DFT results

tetragonal RuMn<sub>3</sub>Hf<sub>4</sub> (space group P4/mmm, tetragonal)
functional: r²SCAN
average atomic basin volume of hafnium from Bader analysis: 14.4 Å3
average atomic basin volume of manganese from Bader analysis: 17.6 Å3
average atomic basin volume of ruthenium from Bader analysis: 21.2 Å3

triclinic MnCr<sub>3</sub>P<sub>6</sub>O<sub>24</sub> (space group P1, triclinic)
functional: r²SCAN+U
magnetic moment per atom: 0.21 Bohr magnetons per atom